Zr2GaN in R3m, (11-20) surface, 8.1 Å film
functional: r²SCAN
N(E) within ~0.2 eV of EF: 0.583 states/eV per atom

AgCu3 in P4/mmm
functional: HSE03
N(E) within ~0.2 eV of EF: 0.232 states/eV per atom